Calculated properties

compound & system & functional & remark & saddle-point energy with respect to the gaseous reactant [eV] \\
\hline
Si₂H₆(ads) → 2 SiH₃(ads) on Ru(0001) with 11.8 preadsorbed Si atoms per nm² & 1.02 nm² cell & RPBE//rev-vdW-DF2 & the layer has a lower arrangement that the search missed; a lower path, on which other bonds change too, may exist & 1.15 \\
reaction MoCp(CO)2(NO)* → Mo(CO)2(NO)* + (Cp)* on Mo(110) precovered with 1.7 (Cp) per nm² & 1.75 nm² cell & r2SCAN+rVV10//rev-vdW-DF2 & the same calculation in rev-vdW-DF2 missed its lab check on clean surfaces' barriers; the barrier may be too high, as the path starts above the reactants' lowest state & -3.93 \\